Computed values

## A15 Zr3Au (space group Pm-3n)
PET-OMat-S (machine-learned potential) results
wavenumber of the lowest-lying optical phonon at the Brillouin zone centre (negative if imaginary): 83.18 cm^-1

## YPt2In (space group Fm-3m, no. 225)
SevenNet-0 (machine-learned potential) results
wavenumber of the lowest-lying optical phonon at the Brillouin zone centre (negative if imaginary): 56.80 cm^-1

## ScZnAg2 (space group P4mm, no. 99)
DFT-PBEsol results
wavenumber of the lowest-lying optical phonon at the Brillouin zone centre (negative if imaginary): 117.2 cm^-1

## Pd4SnBi (space group F-43m, no. 216), lattice parameters set to Ag4SnBi values
DFT-HSE06 results
wavenumber of the lowest-lying optical phonon at the Brillouin zone centre (negative if imaginary): -79.96 cm^-1

## Y2CuAu (space group Fm-3m, no. 225)
PBEsol+U results
wavenumber of the lowest-lying optical phonon at the Brillouin zone centre (negative if imaginary): 60.90 cm^-1

## Ga7NP3Sb3 (space group R3m, no. 160)
PET-OMat-S (machine-learned potential) results
wavenumber of the lowest-lying optical phonon at the Brillouin zone centre (negative if imaginary): 28.03 cm^-1

## NaSrSeCl (space group R3m, no. 160)
PET-OMat-S (machine-learned potential) results
wavenumber of the lowest-lying optical phonon at the Brillouin zone centre (negative if imaginary): 86.87 cm^-1
average lattice thermal conductivity at 300 K: 1.872 W/m·K
basal-plane (⊥ c) lattice thermal conductivity at T = 300 K: 2.372 W/m·K
c-axis lattice thermal conductivity at 300 K: 0.871 W/m·K
average κL at 300 K (isotopically pure): 1.880 W/m·K

## KNbO3 (space group Amm2), +0.8% biaxial strain in the (010) plane
DFT-r2SCAN results
wavenumber of the lowest-lying optical phonon at the Brillouin zone centre (negative if imaginary): -129.5 cm^-1
relative permittivity εr (electronic contribution, averaged over directions): 4.873
directionally averaged long-wavelength refractive index: 2.208
expt.: unstrained KNbO3 (Amm2): electronic permittivity 4.5 (single crystal, at 1060 nm, square of refractive index at 1.06 um), refractive index 2.3

## Ca4BiTe2Br (space group I4/mmm, no. 139), at 1 GPa
DFT-r2SCAN results
wavenumber of the lowest-lying optical phonon at the Brillouin zone centre (negative if imaginary): 53.14 cm^-1

## Au2AgZn (space group P4/mmm)
DFT-HSE06 results
wavenumber of the lowest-lying optical phonon at the Brillouin zone centre (negative if imaginary): 61.79 cm^-1

## BiAlPAs (space group P-4m2, no. 115), lattice parameters set to TlAlPAs values
PET-MAD-S 1.6 (machine-learned potential) results
wavenumber of the lowest-lying optical phonon at the Brillouin zone centre (negative if imaginary): -85.21 cm^-1

## Rb4HIBr2 (space group P2/m)
MACE-MPA-0 (machine-learned potential) results
wavenumber of the lowest-lying optical phonon at the Brillouin zone centre (negative if imaginary): 29.56 cm^-1

## Ba2Bi2O2S3 (space group C2/m, no. 12)
DFT-r2SCAN results
wavenumber of the lowest-lying optical phonon at the Brillouin zone centre (negative if imaginary): 38.23 cm^-1
relative permittivity εr (electronic contribution, averaged over directions): 6.802
directionally averaged long-wavelength refractive index: 2.608

## AgGeP (space group R3m, no. 160)
DFT-PBEsol results
wavenumber of the lowest-lying optical phonon at the Brillouin zone centre (negative if imaginary): -33.68 cm^-1

## La2In2TeSe3 (space group Pm, no. 6)
PET-OMAD-S (machine-learned potential) results
wavenumber of the lowest-lying optical phonon at the Brillouin zone centre (negative if imaginary): 39.97 cm^-1

## KCdSbCl6 (space group P312, no. 149), (0001) plane strained biaxially by -1%
DFT-PBEsol results
wavenumber of the lowest-lying optical phonon at the Brillouin zone centre (negative if imaginary): 31.12 cm^-1
relative permittivity εr (electronic contribution, averaged over directions): 3.276
directionally averaged long-wavelength refractive index: 1.810
birefringence (ne − no): -0.187